{"formula": "melt-quenched amorphous InGaZnO4 (quench rate 3 K/ps)", "case": "O atom (bonded to 4 In; 2.65 Å from the defect) at an O vacancy holding one H (charge -1; as H on metal; the missing O was bonded to 2 In and 1 Zn; nearest metals Zn at 1.4 Å, Ga at 1.5 Å, In at 2.4 Å, Zn at 2.9 Å and Zn at 3.5 Å)", "xc": "r²SCAN", "remark": "such values missed their lab check; a learned potential made the glass; metals trap two of the electrons, and in HSE06 such forms are almost never as stable as charge +1", "¹⁷O quadrupolar coupling constant C_Q [MHz]": -2.33, "quadrupolar asymmetry": 0.87}